Calculated properties

Within LDA, Ca/Si co-substituted wurtzite AlN with cation-site fractions of 16.7% Ca and 16.7% Si (zero stress, single Al32Ca8Si8N48 SQS, monodomain state) (remark: the same calculation in r2SCAN+rVV10 missed its lab check) is found to have a piezoelectric constant d31 of -3.1 pm/V and a piezoelectric constant d15 of -4.6 pm/V.
Within PBEsol, polar orthorhombic ZrO2 (space group 29) with a cation-site Ti fraction of 18.8% (at zero stress, single quasirandom Zr26Ti6O64 supercell without domain walls, tensor axes: 1 long axis, 3 along P (P = 0 in fluorite)) (remark: not checked against measurements; uncertain, as one strain is very soft) is found to have a piezoelectric constant d31 of -21.6 pm/V, a piezoelectric constant d32 of -5.1 pm/V, a piezoelectric constant d15 of -16.1 pm/V and a piezoelectric constant d24 of 9.3 pm/V.
Within PBEsol, wurtzite ZnO with Be on 25% of the cation sites (stress-free, one quasi-random Zn36Be12O48 cell, single domain) (remark: the same calculation in r2SCAN+rVV10 missed its lab check) is found to have a piezoelectric constant d31 of -4.0 pm/V and a piezoelectric constant d15 of -8.5 pm/V.
Within LDA, polar o-HfO2 co-doped on the cation sublattice with Ga (12.5%) and Nb (12.5%) (at zero stress, single quasirandom Hf24Ga4Nb4O64 supercell without domain walls, tensor axes: 1 long axis, 3 along P (P = 0 in fluorite)) (remark: not checked against measurements; uncertain, as one strain is very soft) is found to have a piezoelectric constant d31 of -6.5 pm/V, a piezoelectric constant d32 of -2.1 pm/V, a piezoelectric constant d15 of -5.5 pm/V and a piezoelectric constant d24 of 11.5 pm/V.
wurtzite-structure AlN with 41.7% of its cation sites occupied by Sc (zero stress, single Al28Sc20N48 SQS, monodomain state) was studied in PBEsol (remark: uncertain, as one strain is very soft), where its piezoelectric constant d31 equals -23.0 pm/V and its piezoelectric constant d15 equals -2.0 pm/V.
Within r2SCAN, Dy-doped polar orthorhombic Hf0.5Zr0.5O2 (Pca2₁) with Dy on 18.8% of cation sites and charge-compensating vacancies on 4.69% of O sites (at zero stress, single quasirandom Hf13Zr13Dy6O61 supercell without domain walls, tensor axes: 1 long axis, 3 along P (P = 0 in fluorite)) (remark: not checked against measurements; the polar phase is strongly distorted; a more distorted form of the stress-free polar phase is lower; uncertain, as one strain is very soft) is found to have a piezoelectric constant d31 of 1.6 pm/V, a piezoelectric constant d32 of -1.5 pm/V, a piezoelectric constant d15 of 1.3 pm/V and a piezoelectric constant d24 of 10.0 pm/V.
polar orthorhombic ZrO2 whose cation sites are 12.5% Gd and 6.25% Ge, with 3.12% of the O sites vacant to compensate (at zero stress, single quasirandom Zr26Gd4Ge2O62 supercell without domain walls, tensor axes: 1 long axis, 3 along P (P = 0 in fluorite)) was studied in r2SCAN (remark: not checked against measurements; the polar phase is strongly distorted), where its piezoelectric constant d31 equals 5.7 pm/V, its piezoelectric constant d32 equals -2.7 pm/V, its piezoelectric constant d15 equals 1.9 pm/V and its piezoelectric constant d24 equals 15.0 pm/V.
Dy-doped polar orthorhombic Hf0.5Zr0.5O2 (Pca2₁) with Dy on 12.5% of cation sites and charge-compensating vacancies on 3.12% of O sites (at zero stress, single quasirandom Hf14Zr14Dy4O62 supercell without domain walls, tensor axes: 1 long axis, 3 along P (P = 0 in fluorite)) was studied in r2SCAN+rVV10 (remark: not checked against measurements), where its piezoelectric constant d31 equals 2.4 pm/V, its piezoelectric constant d32 equals -3.5 pm/V, its piezoelectric constant d15 equals 3.9 pm/V and its piezoelectric constant d24 equals 10.1 pm/V.